Calculations on IrTe6Cl3 [R-3c, #167] with r²SCAN+rVV10 yield a dNN(Ir–Te) of 2.67 angstrom and a dNN(Te–Cl) of 2.81 angstrom. With r2SCAN, we obtain for BaRhAs2 [Fmm2, #42] a dNN(Rh–As) of 2.45 angstrom, a shortest As–As distance of 2.46 angstrom and a dNN(Ba–As) of 3.30 angstrom.